DFT results

TiGe2 in I4/mmm, on the lattice of MoGe2 / OFR2 / electronic density of states near the Fermi level (within about 0.2 eV): 0.847 states/eV per atom / ⟨v_F⟩: 4.478 10⁵ m/s
Ir4Zn3In3 in No. 10 / rMS-RPBEl (remark: doubtful: the cell isn't fully relaxed) / electronic density of states near the Fermi level (within about 0.2 eV): 0.415 states/eV per atom
Mn2SSe in No. 141 / TM (remark: not the ground state) / electronic density of states near the Fermi level (within about 0.2 eV): 0.334 states/eV per atom / spin polarisation near the Fermi level: 21.93 % / highest spin moment of any atom: 4.372 μB
RhN2 in No. 58, [010] axis strained uniaxially by +0.8% / r2SCAN-L / electronic density of states near the Fermi level (within about 0.2 eV): 0.548 states/eV per atom
Ti3Mo5 in No. 123 / vdW-DF-cx / electronic density of states near the Fermi level (within about 0.2 eV): 1.086 states/eV per atom
V2PtPdGa2 in No. 187 / OFR2 (remark: not the ground state; doubtful) / electronic density of states near the Fermi level (within about 0.2 eV): 0.893 states/eV per atom
FePtCu2 in No. 119 / TASK / electronic density of states near the Fermi level (within about 0.2 eV): 0.559 states/eV per atom / ⟨v_F⟩: 3.499 10⁵ m/s / spin polarisation near the Fermi level: -61.20 % / highest spin moment of any atom: 3.441 μB
Ti2Fe2Ir2SnAl in No. 115 / DFT-HSE06 / electronic density of states near the Fermi level (within about 0.2 eV): 0.112 states/eV per atom / spin polarisation near the Fermi level: 96.42 % / highest spin moment of any atom: 1.088 μB